DD-PBE0 on HSE06 geometries gives Pt replacing Ga in zinc-blende GaAs (charge 0, spin 3/2, about Td symmetry, nucleus: As with 1 Pt at 2.44 Å and 3 Ga at 2.45 to 2.46 Å, 2.44 Å from the atom with the most spin, mean of 4 alike) (remark: the ground state is unsure; the isotropic part lacks core polarization) a Fermi contact hyperfine constant of ⁷⁵As of 54.1 MHz and an axial hyperfine interaction parameter b for ⁷⁵As (where A∥ = a + 2b) of 20.1 MHz.